Calculated properties

Li1 P1 Sr1 (P6_3/mmc, No. 194), ion: Li, by: vacancy, directions: 1 by a search for hops corrected in HSE06 (with a learned potential, which alone relaxed some or all structures) → Li vacancy migration barrier along the lowest-energy path (HSE06) 1.91 eV
Li2O (Fm-3m), ion: Li, by: vacancy, directions: 1 by a search for hops corrected in HSE06 (with a learned potential, which alone relaxed some or all structures) → Li vacancy migration barrier along the lowest-energy path (HSE06) 0.27 eV